Calculated properties

We ran r2SCAN+rVV10 on TlOBr (R-3m, rhombohedral) and found that its average electron effective mass is 0.16 m0.